formula	symmetry	functional	D(E) averaged from about 0.4 eV below to about 0.4 eV above EF [states/eV per atom]
Hf3Ta4TiSi4	Amm2	PBEsol	0.537
ZrNbCAs	P-3m1	PBEsol	0.382
Ge3Si6C5	R3m	v2-sregTM	0.254
ZrCuSn	Pnma	TM	0.455